DFT results

Ir2Rh4Al3Ga3 [Pmmm], +2.4% uniaxial strain along [100]
functional: DFT (LDA)
remark: doubtful: the average over energy may be far from the value at the Fermi level itself, and can even change the other way
density of states within about 0.4 eV of the Fermi energy: 0.346 states/eV per atom

CaTaNbIr3 [I4/mmm]
functional: DFT-r2SCAN
density of states within about 0.4 eV of the Fermi energy: 0.733 states/eV per atom

Ru4YSi6 [I-42m], uniaxially strained by -4.5% along [110]
functional: AM05
density of states within about 0.4 eV of the Fermi energy: 0.363 states/eV per atom

Cu6LuSe8 [Fm-3m]
functional: PBEsol+SOC
density of states within about 0.4 eV of the Fermi energy: 0.333 states/eV per atom

W2Ca3N6 [I4/mmm]
functional: DFT-r2SCAN
density of states within about 0.4 eV of the Fermi energy: 0.080 states/eV per atom

Fe2SrBa3Se9 [P3m1], under 1.5 GPa pressure
functional: SOGGA
remark: not the ground state
density of states within about 0.4 eV of the Fermi energy: 0.748 states/eV per atom
maximum site-projected spin moment: 2.898 μ_B

Ir2BC [P-6m2]
functional: vdW-DF-cx
density of states within about 0.4 eV of the Fermi energy: 0.440 states/eV per atom

Fe3B [Pnma], uniaxially strained by +1.5% along [001]
functional: DFT-PBEsol
density of states within about 0.4 eV of the Fermi energy: 1.014 states/eV per atom
spin polarisation near the Fermi level: 10.32 %
maximum site-projected spin moment: 2.083 μ_B
E(ε) − E(0): 1.751 meV atom⁻¹
stress along the uniaxial loading direction (positive for tension): 3.772 GPa

IrPd2CoGe8 [C2], under 3 GPa pressure
functional: DFT-PBEsol
density of states within about 0.4 eV of the Fermi energy: 0.303 states/eV per atom

Ni4Sc8ZnLi3 [I4/mmm]
functional: DFT-r2SCAN
density of states within about 0.4 eV of the Fermi energy: 0.736 states/eV per atom

HfWN2 [P-6], -1.6% biaxial strain in the (10-10) plane
functional: LAK
density of states within about 0.4 eV of the Fermi energy: 0.141 states/eV per atom

WMoV4Ti2Ge4 [Cm], in the unit cell of Ti2V4MoWSi4
functional: BEEF-vdW
density of states within about 0.4 eV of the Fermi energy: 0.698 states/eV per atom